Computed values

When Cs₃LiMg₂Cl₈ [P3̄m1] is calculated with r²SCAN+rVV10, the Bader partial charge averaged over Cs sites is 0.87 e, the Bader partial charge averaged over Li sites is 0.92 e, the Bader partial charge averaged over Mg sites is 1.72 e and the Bader partial charge averaged over Cl sites is -0.87 e.
We ran r2SCAN on Ba₅Pt₂O₉ [P321] and found that its Bader partial charge averaged over Ba sites is 1.55 e, its Bader partial charge averaged over Pt sites is 1.42 e and its Bader partial charge averaged over O sites is -1.18 e.